compound; space group; method; total magnetic moment per atom [μB per atom]
V5Mn3; P4/mmm; r²SCAN; 0.00
Mn8Fe3N8; C2/m, monoclinic; r²SCAN; 0.00
ZrTaV2Ge2; P4mm; r²SCAN; 0.00
Na2CeGeTe4; P2/m; r²SCAN+rVV10; 0.00